Computed values

monoclinic In2Rb2As2O (C2/m); PBEsol; Voigt–Reuss–Hill shear modulus 17.59 GPa; Hill Young's modulus E_H 43.58 GPa; Voigt-Reuss-Hill Poisson ratio ν_VRH 0.239; polycrystalline P-wave velocity 3.217 km s⁻¹; aggregate shear-wave velocity V_S 1.884 km s⁻¹
tetragonal strontium ruthenium rhodium germanide (Sr2RuRhGe2) (P-4m2), point defect v_Sr^0, 24-atom host supercell, chemical potentials taken from the elemental phases; r2SCAN; defect formation enthalpy ΔH_f 1.87 eV
rhombohedral hafnium tantalum niobium carbide (Hf2TaNbC4) (R-3m), point defect v_Nb^0, 32-atom simulation cell; HSE06; N(E) within ~0.4 eV of E_F 0.178 states/eV per atom
triclinic tantalum tin platinum sulfide (TaSnPtS6) (P1), vanadium incorporated on the Ta sublattice, 1/4 substitution; HSE06 (remark: doubtful: it includes the strain energy of another functional's geometry); ΔE_sub -1.85 eV
Ca2Mg25Sc18Ru9 (Pm), far pair; PET-OMAD-S (machine-learned potential); defect pairing energy (negative when pairing is favourable) 0.177 eV
yttrium platinum germanide (YPt4Ge), (001) film, thickness: approx. 14 Å, indexing: ordered cell, substitution: Lu for outermost Y; PBEsol; nearest-neighbor distance averaged over all atoms 2.577 Å; distance between the outermost atomic planes 11.42 Å; distance from a substituent to the closest unsubstituted atom of the slab 2.744 Å
orthorhombic molybdenum tungsten telluride (MoW3Te8) (Imm2), point defect Bi_Te (site 2 of 4), 6.25% Bi doping; r2SCAN+rVV10; calculated width of the largest electronic gap close to E_F 0.601 eV; calculated HOMO-LUMO energy gap ΔE_HL 0.000 eV
tetragonal intermetallic Hf2TaAu (P4/mmm); WC; calculated band gap 0.00 eV
monoclinic intermetallic Ti6CoCu5 (C2/m); MACE-MPA-0 (machine-learned potential) (remark: doubtful: it relaxed to a cell whose proportions differ from the given one's by over 8%; without LO-TO splitting); highest optical phonon frequency at Γ 244 cm⁻¹
Ni6In2C (P4/mmm), N substituting for C, 1 in 4; HSE12; N(E) within ~0.4 eV of E_F 0.385 states/eV per atom
orthorhombic vanadium aluminum fluoride (VAlF5) (Immm); r2SCAN+D3(BJ)-ATM; total magnetic moment per atom 0.43 μB/atom
tetragonal intermetallic Fe4Pt4Ni5 (I4/m); r2SCAN; V/N 12.7 Å³ per atom
trigonal WTa4C2N3 (P3m1), point defect v_W^0, 40-atom simulation cell; rMGGAC; N(E) within ~0.4 eV of E_F 0.374 states/eV per atom
triclinic intermetallic Ba5Sr4Ca4 (P-1), point defect v_Ba^0 (site 1 of 3), 26-atom simulation cell; r2SCAN; avg. 1NN radial relaxation around the defect (+ outward, − inward) -0.178 Å; maximum atomic displacement in the host lattice 0.241 Å
rhombohedral magnesium cadmium telluride (MgCdTe2) (R3m), point defect Ga_Mg (site 1 of 2), 1/8 substitution; HSE06 (remark: doubtful); calculated width of the largest electronic gap close to E_F 0.920 eV; cell spin magnetic moment 0.500 Bohr magnetons; maximum local spin moment 0.130 Bohr magnetons
Mn2Ge (P63/mmc), Ag substituting for Mn (11-fold site), 4.17% Ag; r2SCAN; a 4.285 Å; unit-cell edge length c 5.351 Å; ⟨d_NN⟩ (dopant site, 11-fold coordination) 2.754 Å; ΔV_atom/V_atom 3.257 %